compound, case, method, remark, mixing energy relative to isostructural BN and AlN sheets [meV per atom]
Al₃BN₄, two-dimensional crystal, PET-OMat-S (machine-learned potential), doubtful: the cell and its end members may not have kept one structure, 179.2
AlBN₂, two-dimensional crystal, WC, doubtful: the cell and its end members may not have kept one structure, 286.8